a-InGaZnO₄ (low density, 5.24 g/cc), Ga atom (with a share of the trapped electrons; neighbours O at 1.86, 1.89 and 1.91 Å; nearest metal Ga at 2.57 Å; 1.57 Å from the defect) at an O vacancy (charge 0; the missing O was bonded to 2 Ga and 1 Zn; nearest metals Ga at 1.4 Å, Ga at 1.6 Å, Zn at 2.2 Å, Ga at 3.3 Å and In at 3.3 Å)
functional: r2SCAN
remark: such values missed their lab check; a learned potential made the glass; the sign means little, as η is near 1
NQCC C_Q for Ga-71: -17.8 MHz
ηQ: 0.94